Computed values

Compound & Symmetry & Case & Method & Remark & Result & experimental value \\
\hline
8H-zinc(II) sulfide & - & - & GGA-PBEsol & - & directionally averaged hole effective mass (harmonic mean) 0.389 m₀ & ZnS (phase not stated): hole mass = 0.57 m_e (average weighted mass) \\
Cs$_{2}$Sr$_{2}$Cl$_{3}$Br$_{3}$ & P-4m2, No. 115 & - & GGA-PBEsol & doubtful & directionally averaged hole effective mass (harmonic mean) 2.027 m₀ & - \\
ordered In$_{0.75}$Al$_{0.25}$N & Pm, No. 6 & - & GLLB-SC & - & directionally averaged hole effective mass (harmonic mean) 0.275 m₀ & - \\
silver(I) bromide (AgBr) & Fm-3m, No. 225 & on the lattice of AgCl & GGA-PBEsol & - & directionally averaged hole effective mass (harmonic mean) 0.408 m₀ & unstrained AgBr (Fm-3m): hole mass = 0.79 m_e (single crystal, polaron mass; one of two values from band anisotropy, cyclotron resonance) \\
ordered Hf$_{0.5}$Zr$_{0.5}$S$_{2}$ & P2/m, No. 10 & -1% biaxial strain in the (100) plane & r2SCAN+rVV10 & - & directionally averaged hole effective mass (harmonic mean) 0.631 m₀ & - \\
cadmium metastannate (CdSnO$_{3}$) & R32, No. 155 & on the lattice of ZnSnO3 & vdW-DF-cx & - & directionally averaged hole effective mass (harmonic mean) 1.307 m₀ & - \\
Ge$_{8}$S$_{3}$Se$_{4}$Te & Pm, No. 6 & +1.5% shear strain between [001] and [010] & rev-vdW-DF2 & - & directionally averaged hole effective mass (harmonic mean) 0.461 m₀; elastic strain energy 0.222 meV per atom; shearing stress 0.200 GPa & - \\
chalcopyrite ZnGeAs2 & I-42d & - & PBE+D3(BJ) & doubtful: the gap is so narrow that the bands may be inverted & directionally averaged hole effective mass (harmonic mean) 0.043 m₀ & hole mass = 0.4 m_e (chalcopyrite) \\